Computed values

compound	symmetry	system	method	result
LaBrI2	P21/m	(001) surface, 7.5 Å film	HSE06	theoretical minimum direct band gap 3.849 eV
B2 VRu	Pm-3m	Pb-on-Ru substitution (Pb_Ru), 1-in-16 replacement	r2SCAN	lattice parameter a 3.009 Å; average distance from the impurity site to the 8 nearest atoms 2.715 Å; volumetric strain based on volume per atom 2.333 %
Ca2Pd2In	C2/c	-	r2SCAN	θD from the mean sound velocity 246.9 K
ordered Hf0.5Ti0.5NbO4	Pmm2	neutral antisite Ti on the Nb sublattice (TiNb) (site 1 of 2), 24-atom supercell, referenced to the pure elements	PBEsol	energy of formation -1.8 eV
Sc4SbBi3	P2/c	Pb-on-Sc substitution (PbSc) (next to 5 Bi and 1 Sb), 6.25% Pb-doped	r2SCAN	lattice parameter a 7.379 Å; length of lattice vector b 8.526 Å; lattice constant c 7.367 Å; average distance from the impurity site to the 6 nearest atoms 3.143 Å; volumetric strain based on volume per atom 2.178 %
Fe6CoPd5	Immm	(001) surface, 16.8 Å film	PBEsol	surface formation energy 2.1 J m⁻²
Ag7Al3	P1	-	HSE06	density of states N(E) averaged over approximately EF ± 0.4 eV 0.221 states/eV per atom
Ge11Si5	Cm	-	r²SCAN50	theoretical largest energy gap near the Fermi level 2.940 eV; theoretical occupied-unoccupied gap 2.940 eV
beta-gallium monotelluride	-	In-on-Te substitution (InTe), 1-in-16 replacement	rVV10	substitution energy 1.8 eV
AgInBi (110)	F-43m	slab thickness = 4.8 Å	PBEsol	surface formation energy 0.5 J m⁻²
Pt5AlSi	P4/mmm	Zn-on-Al substitution (ZnAl), 1-in-4 replacement	PBEsol	density of states N(E) averaged over approximately EF ± 0.4 eV 0.509 states/eV per atom
Sc4InAlN6	Pmm2	neutral vacant N site (VN) (site 4 of 6), 48-atom supercell, referenced to the pure elements	r2SCAN	energy of formation 2.9 eV
Ti3AlC	R-3m	-	HSE06	density of states N(E) averaged over approximately EF ± 0.4 eV 0.456 states/eV per atom
SrAu2Al2	P4/nmm	-	r²SCAN+SOC	formation energy per atom -0.7 eV/atom
K2LiBP2	C2/m	-	LDA	formation energy per atom -0.5 eV/atom
TaNb3W5	Imm2	-	r²SCAN+D3(BJ)-ATM	density of states N(E) averaged over approximately EF ± 0.4 eV 0.622 states/eV per atom; energy relative to the composition-weighted average of Nb4W5 and Ta4W5 in their I4/mmm forms 0.595 meV per atom